Si(100)-(2×1), with one F on each dimer atom, etch step (*Si)2SiF2 + HF(g) → (*Si)SiF3 + *SiH (HF breaking the Si-Si back bond; once the site has reacted with 1 F2), 1.18 nm² cell; transition-state theory on RPBE//r2SCAN+rVV10 (remark: r2SCAN+rVV10 missed its lab check on barriers); log10 of the rate of crossing the barrier in s⁻¹ (from the gas at 1 Torr, per free site, 25 °C) -20.9; log10 of the rate of crossing the barrier in s⁻¹ (from the gas at 1 Torr, per free site, 250 °C) -10.8; log10 of the rate of crossing the barrier in s⁻¹ (from the gas at 1 Torr, per free site, 600 °C) -5.4
a-SiO2 (4.1 F/nm²), etch step (*O)2SiF2 + HCl(g) → (*O)SiClF2 + *OH (HCl breaking the Si-O back bond), attack on the 1.61 Å bond of the Si with pre-reaction bonds to F (1.56, 1.58 Å) and O (1.60, 1.61 Å), in a cell of 1.45 nm²; transition-state theory on HSE06-D3(BJ)//r2SCAN+rVV10 with a CCSD(T) cluster correction (remark: r2SCAN+rVV10 missed its lab check on barriers; one patch of a glass that a learned potential made; one site of one small amorphous model; the surface is metastable, as it has a lower form); log10 of the rate of crossing the barrier in s⁻¹ (from the gas at 1 Torr, per free site, 25 °C) -22.7; log10 of the rate of crossing the barrier in s⁻¹ (from the gas at 1 Torr, per free site, 250 °C) -12.0; log10 of the rate of crossing the barrier in s⁻¹ (from the gas at 1 Torr, per free site, 600 °C) -6.2; log10 of the rate constant of crossing the barrier in s⁻¹ (from the adsorbed state, 25 °C) -18.2; log10 of the rate constant of crossing the barrier in s⁻¹ (from the adsorbed state, 250 °C) -5.7; log10 of the rate constant of crossing the barrier in s⁻¹ (from the adsorbed state, 600 °C) 0.9
bare Si(001)-2×1 slab with Ge substituted for all Si in the three topmost layers, reaction PH3(g) → PH2* + H* (dissociative adsorption) at the two atoms of one dimer (bare Ge and bare Ge), surface cell area 2.36 nm²; transition-state theory on HSE06-D3(BJ)//r2SCAN+rVV10 (remark: r2SCAN+rVV10 missed its lab check on barriers); log10 of the rate of crossing the barrier in s⁻¹ (from the gas at 1 Torr, per free site, 400 °C) 2.8; log10 of the rate of crossing the barrier in s⁻¹ (from the gas at 1 Torr, per free site, 600 °C) 2.7; log10 of the rate of crossing the barrier in s⁻¹ (from the gas at 1 Torr, per free site, 800 °C) 2.7; log10 of the rate of crossing the barrier in s⁻¹ (from the gas at 1 Torr, per free site, 1000 °C) 2.7; log10 of the rate constant of crossing the barrier in s⁻¹ (from the adsorbed state, 400 °C) 4.9; log10 of the rate constant of crossing the barrier in s⁻¹ (from the adsorbed state, 600 °C) 6.6
clean Ge(001)-2x1 with its in-plane lattice constant changed by +1.5%, reaction AsH3(g) → AsH2* + H* (dissociative adsorption) at the two atoms of one dimer (bare Ge and bare Ge), surface cell area 2.64 nm²; transition-state theory on RPBE//r2SCAN+rVV10 (remark: r2SCAN+rVV10 missed its lab check on barriers); log10 of the rate of crossing the barrier in s⁻¹ (from the gas at 1 Torr, per free site, 300 °C) -2.2; log10 of the rate of crossing the barrier in s⁻¹ (from the gas at 1 Torr, per free site, 400 °C) -1.5; log10 of the rate of crossing the barrier in s⁻¹ (from the gas at 1 Torr, per free site, 500 °C) -1.0